Q: What does GGA-PBEsol give for NiPd2IrGe4 [Pm]?
A: The mass per unit volume is 10.40 g/cc, the mean distance to the closest neighbouring atom is 2.431 Å, the unit cell dimension a is 5.589 Å, the unit cell dimension b is 3.514 Å, the cell parameter along the c axis is 6.131 Å and the lattice angle β of the conventional cell is 90.06 degrees.

Task: estimate the GGA-PBEsol result for ordered Cd0.5Hg0.5S [P-4m2].
Answer: mass per unit volume 6.223 g/cc, mean distance to the closest neighbouring atom 2.532 Å, unit cell dimension a 4.151 Å, cell parameter along the c axis 5.841 Å and average distance from the S site to its 4 nearest neighbors 2.538 Å

Task: estimate the GGA-PBE result for Mg3CdCu2Te6 [Pm].
Answer: mass per unit volume 4.716 g/cc, mean distance to the closest neighbouring atom 2.703 Å, unit cell dimension a 7.710 Å, unit cell dimension b 4.459 Å, cell parameter along the c axis 11.04 Å and lattice angle β of the conventional cell 90.37 degrees

Task: estimate the GGA-PBE result for Ga3As2Bi [I-4m2].
Answer: mass per unit volume 5.865 g/cc, mean distance to the closest neighbouring atom 2.564 Å, unit cell dimension a 4.233 Å, cell parameter along the c axis 17.95 Å and average distance from the As site to its 4 nearest neighbors 2.534 Å

Q: What does GGA-PBEsol give for SnMgLu2O6 [P4/mmm]?
A: The mass per unit volume is 8.304 g/cc, the mean distance to the closest neighbouring atom is 2.047 Å, the unit cell dimension a is 3.859 Å, the cell parameter along the c axis is 7.911 Å and the average distance from the Lu site to its 12 nearest neighbors is 2.766 Å.

Q: What does GGA-PBEsol give for platinum silicide [F-43m]?
A: The mass per unit volume is 9.555 g/cc, the mean distance to the closest neighbouring atom is 2.327 Å, the unit cell dimension a is 5.373 Å and the closest interatomic contact involving platinum is 2.327 Å.
In the lab, PtSi (orthorhombic, Pnma) shows a density of 12.4 g/cm³ (298 K).

Q: What does GGA-PBE give for Al2GaInSb4 [Pm]?
A: The mass per unit volume is 4.763 g/cc, the mean distance to the closest neighbouring atom is 2.712 Å, the unit cell dimension a is 7.344 Å, the unit cell dimension b is 4.462 Å, the cell parameter along the c axis is 7.720 Å and the lattice angle β of the conventional cell is 90.04 degrees.

Q: What does GGA-PBE give for HgMg2S3 [P63mc]?
A: The mass per unit volume is 3.930 g/cc, the mean distance to the closest neighbouring atom is 2.487 Å, the unit cell dimension a is 4.102 Å, the cell parameter along the c axis is 20.03 Å and the average distance from the Mg site to its 4 nearest neighbors is 2.481 Å.

Q: What does GGA-PBEsol give for SnAg2Au [Ama2]?
A: The mass per unit volume is 12.08 g/cc, the mean distance to the closest neighbouring atom is 2.897 Å, the unit cell dimension a is 4.738 Å, the unit cell dimension b is 10.34 Å, the cell parameter along the c axis is 5.962 Å and the average distance from the Ag site to its 12 nearest neighbors is 2.952 Å.

Task: estimate the GGA-PBE result for SrRbBr2I [P4/mmm].
Answer: mass per unit volume 3.281 g/cc, mean distance to the closest neighbouring atom 3.288 Å, unit cell dimension a 5.971 Å, cell parameter along the c axis 6.527 Å and average distance from the Sr site to its 6 nearest neighbors 3.078 Å

Task: estimate the GGA-PBEsol result for InGaP2 [Aem2].
Answer: mass per unit volume 4.532 g/cc, mean distance to the closest neighbouring atom 2.401 Å, unit cell dimension a 8.019 Å, unit cell dimension b 7.996 Å and cell parameter along the c axis 11.27 Å

Task: estimate the GGA-PBE result for FeAl3La4O12 [Im-3m] (-1.2% biaxial strain in the (001) plane).
Answer: mass per unit volume 6.691 g/cc, mean distance to the closest neighbouring atom 2.043 Å, shortest Al–neighbor distance in the first coordination shell 1.874 Å, longest Al–neighbour distance in the first coordination sphere 1.932 Å and lattice strain Δd/d_0 of the (001) planes 1.315 %

Q: What does r²SCAN give for AuCu2Sb [F-43m]?
A: The mass per unit volume is 11.09 g/cc, the mean distance to the closest neighbouring atom is 2.789 Å, the unit cell dimension a is 6.440 Å and the average distance from the Cu site to its 8 nearest neighbors is 2.789 Å.

Task: estimate the GGA-PBEsol result for AgPd2Ti [Fm-3m].
Answer: mass per unit volume 10.03 g/cc, mean distance to the closest neighbouring atom 2.706 Å, unit cell dimension a 6.249 Å and average distance from the Ag site to its 8 nearest neighbors 2.706 Å

Task: estimate the PBE+D3(BJ) result for AlP5N6 [P-6m2].
Answer: mass per unit volume 2.887 g/cc, mean distance to the closest neighbouring atom 1.826 Å, unit cell dimension a 2.906 Å, cell parameter along the c axis 20.91 Å and average distance from the P site to its 3 nearest neighbors 1.877 Å

Q: What does rev-vdW-DF2 give for SnMgSe2 [P4mm] (at 4 GPa)?
A: The mass per unit volume is 5.403 g/cc, the mean distance to the closest neighbouring atom is 2.713 Å and the average distance from the Se site to its 4 nearest neighbors is 2.750 Å.